Within DFT-HSE06, Co on Zr's site in HfZrO4 (Cmmm) (remark: not converged with the cell's size; less sure for a partly filled d or f shell; the host's gap may be too narrow; this method missed its lab check) is found to have a transition level (3+/0) above E_v of 0.60 eV and a transition level (3+/0) below E_c of 4.71 eV.
Within rev-vdW-DF2, the Cu adatom defect in free-standing monolayer MoS₂ (2H phase) (remark: depends on the cell's size; such values missed their lab check) is found to have an acceptor level (0/1-) above E_v of 2.03 eV, an acceptor level (0/1-) below E_c of -0.30 eV and a (0/-1) charge transition level relative to the vacuum level of -4.13 eV.
The Bi_Si-Zn_Si complex in silicon (overall spin moment 1 μB when the defect charge is 0, 0 μB when it is -1) was studied in DD-r2SCAN, where its acceptor level (0/1-) above E_v equals 0.29 eV and its acceptor level (0/1-) below E_c equals 0.86 eV.
an extra In atom in fluorosilicate glass (SiOF) with 7% F (mean of per-cell minimum-energy sites) was studied in r2SCAN+rVV10 on r2SCAN geometries (remark: not checked against measurements; the glass is a bond-switching model), where its donor level (1+/0) above E_v equals 5.10 eV.